First-principles data

Task: estimate the HSE06 on r2SCAN geometries result for Bi_As at the Ga-core Lomer edge dislocation in GaAs [F-43m] (Burgers vector 1/2⟨110⟩, line along ⟨110⟩, glide plane (001), core structure: 5/7 ring, one defect per 16.0 Å of line) (remark: not checked against measurements; the crystal between the cell's cores is strongly sheared).
Answer: most stable charge state (at the core, Fermi level 47% of the way up the gap) 0.00 e and most stable charge state (in the bulk, Fermi level 47% of the way up the gap) 0.00 e

Task: estimate the HSE06 on r2SCAN geometries result for Hf on Si's site at the Lomer edge dislocation in Si [Fd-3m] (Burgers vector 1/2⟨110⟩, line along ⟨110⟩, glide plane (001), core structure: 5/7 ring, one defect per 15.4 Å of line) (remark: not checked against measurements; the crystal between the cell's cores is strongly sheared).
Answer: most stable charge state (at the core, Fermi level at mid-gap) 0.00 e and most stable charge state (in the bulk, Fermi level at mid-gap) 0.00 e

Q: What does HSE06 on r2SCAN geometries give for interstitial O at the core of the 90° Shockley partial dislocation with Si core atoms in SiC [F-43m] (Burgers vector 1/6⟨112⟩, line along ⟨110⟩, glide plane (111), core structure: glide set, with the double-period reconstruction, one defect per 12.3 Å of line) (remark: not checked against measurements)?
A: The most stable charge state (at the core, Fermi level at mid-gap) is 0.00 e, the most stable charge state (in the bulk, Fermi level at mid-gap) is 0.00 e and the transition level above the bulk valence band (+2/0, at the core) is 1.01 eV.